1. clean NiSi(010) surface (indexed in Pnma with b as the shortest axis), surface Ni atom (bonded to 4 Si, and to Si of the adsorbate; level with the adsorbate-free surface's top heavy atom) beside reacted SiCl2 (split into ClSi (on Ni and Si) and Cl (on Si)), adsorbed at an areal density of 0.89/nm²: PBEsol ΔSCF on r2SCAN+rVV10 geometries (remark: its lab check passed, but had no case like this; the thin slab distorts; the surface is metastable, as it has a lower form; other products may be lower) Ni 2p3/2 relative binding energy (substrate line set to zero) -0.43 eV